Simulation summary

Task: estimate the ωB97M-V/SMD//B3LYP-D4 result for the fourth transition state in the aqueous cleavage of the Si-O bond of Si(OH)F2-OSiH3 (a cluster model of SiO2) by HO2⁻ (keeping its O-O bond) (3 further explicit waters, etchant at 1 mol/L, associative path; at this point: Si-O breaks).
Answer: Wiberg bond index of the Si–O bond to the leaving group 0.21, IAO partial charge of the central Si 1.91 e and IAO partial charge of the leaving oxygen atom -0.86 e

Q: What does HSE06 on r2SCAN+rVV10 geometries give for monoclinic (P21/c) HfO2 with Yb on 18.8% of the cation sites and compensating vacancies on 4.69% of the O sites (stress-free, one quasi-random Hf26Yb6O61 cell) (remark: not checked against measurements; the polar phase is strongly distorted; a more distorted form of the stress-free polar phase is lower; 4f levels left out)?
A: The top of the occupied states relative to that of the polar Pca2_1 phase, anion-aligned is -0.01 eV and the conduction-band offset relative to the polar Pca21 phase (anion-aligned) is -0.37 eV.

Q: What does r2SCAN meta-GGA give for an O atom (bonded to 1 In, 1 Ga and 1 Zn; 3.50 Å from the defect) at an O vacancy (charge +2; the missing O was bonded to 2 In and 2 Zn; nearest metals Zn at 2.1 Å, In at 2.1 Å, In at 2.5 Å, Zn at 2.7 Å and Zn at 3.3 Å) in amorphous indium gallium zinc oxide with an atomic ratio of In:Ga:Zn = 1:1:2 (remark: not checked against measurements; a learned potential made the glass; without the cell's charged background, about 0.2 eV higher per unit of positive charge; with the core hole its sign may differ)?
A: The initial-state contribution to the O 1s binding energy shift from the average over O atoms in the defect-free film is -0.21 eV and the O 1s BE shift (initial state only, same atom, defective minus pristine) is -0.03 eV.

Task: estimate the RPBE//r2SCAN+rVV10 result for the reaction NH3(g) → NH2* + H* (dissociative adsorption; NH2 goes to the Al atom and H to the N atom) at two bonded surface atoms (bare Al and bare N) on clean (10-10) surface of GaN (1.32 nm² cell) (remark: not checked against measurements).
Answer: E_ads of the unreacted molecule (negative = bound) -1.41 eV